First-principles data

K₃SnTe₃ in C2/m; r2SCAN+rVV10; net spin moment 0.00 μ_B/atom
HfFeSn in F4̄3m, (210) surface plane; r2SCAN; specific surface energy 1.72 J/m^2
B₂ONH in C2/m; r2SCAN+rVV10; calculated bandgap energy 5.34 eV
ordered Rb₀.₅Na₀.₂₅Li₀.₂₅CaI₃ in C2/m; r2SCAN+rVV10; V/N 42.6 Å3/atom
In8Ga16PN23 in Pm, (13-1) surface; r2SCAN; specific surface energy 1.56 J/m^2
Li₇Ti₁₆N₂₄ in Pmmm; r2SCAN; enthalpy of formation -1.57 eV/atom
Ti₂₁Ge₁₁ in Amm2; r2SCAN; enthalpy of formation -0.66 eV/atom
Cu₂Ta₄O₁₁ in C2/c; HSE06; calculated lowest direct bandgap 2.85 eV; calculated band gap in the presence of spin-orbit coupling 2.55 eV; ρ_calc 8.19 g/cm3; ΔE vs. competing phases 20 meV per atom